According to r2SCAN, Pt on Al's site in InAlP2 (P-4m2) has a nearest-neighbour distance d_NN of Pt (neighbour: P), charge +2 of 2.31 Å, a displacement of Pt from the lattice site in charge state +2 of 0.09 Å, a nearest-neighbour distance d_NN of Pt (neighbour: P), charge 0 of 2.33 Å, a displacement of Pt from the lattice site in charge state 0 of 0.17 Å, a nearest-neighbour distance d_NN of Pt (neighbour: P), charge -2 of 2.35 Å and a displacement of Pt from the lattice site in charge state -2 of 0.01 Å.